| compound | symmetry | case | method | remark | result |
|---|---|---|---|---|---|
| Ag-Zr-Pd compound AgZrPd2 | P63/mmc | - | optPBE-vdW | - | elastic constant C33 203.7 GPa; elastic constant C44 21.20 GPa; Poisson's ratio (Hill average) 0.394; longitudinal speed of sound in a polycrystal 4.329 km/s; transverse speed of sound in a polycrystal 1.812 km/s; elastic Debye temperature 231.0 K |
| ZrPd5Zn | P4/mmm | - | SG4 | doubtful | elastic constant C33 198.5 GPa |
| vanadium molybdenum carbide (V3MoC4) | P4/mmm | on the lattice of V3CrC4 | PBEsol | - | elastic constant C33 917.6 GPa; elastic constant C44 197.3 GPa; Poisson's ratio (Hill average) 0.254; longitudinal speed of sound in a polycrystal 10.37 km/s; transverse speed of sound in a polycrystal 5.954 km/s; elastic Debye temperature 961.7 K |
| sodium aluminum tungstate (NaAlW2O8) | P-3m1 | - | PBEsol | - | elastic constant C33 51.07 GPa; elastic constant C44 19.73 GPa; median energy of the optical transitions 7.921 eV; Poisson's ratio (Hill average) 0.287; longitudinal speed of sound in a polycrystal 4.138 km/s; transverse speed of sound in a polycrystal 2.261 km/s |